Computed values

We ran rSCAN on ZrNb3Si4 in Pmmm, orthorhombic (remark: doubtful) and found that its density of states within about 0.2 eV of the Fermi level is 0.457 states/eV per atom.
We ran DFT (PBEsol) on beta-TaNO in P21/c, monoclinic and found that its electron effective mass is 0.79 m_e.